* regular Si-Si bond with added H and F near the interface of SiO2 on Si(001) (model 3), 1.6 Å on the silicon side of interface no. 1: DFT (r2SCAN) (remark: one site in one model; its depth differs with its charge; not checked against measurements) passivation reaction energy (negative if exothermic) exchanging atoms with H2 molecules and F2 molecules (Fermi level at mid-gap of Si) -3.85 eV, passivation reaction energy (negative if exothermic) from HF (Fermi level at mid-gap of Si) -1.03 eV